Simulation summary

Formula  Theory  Remark  Density [g/cm³]
amorphous 22.7In2O3-44.2SnO2-33.1ZnO (mol%)  r2SCAN+rVV10  a learned potential made the glass  6.56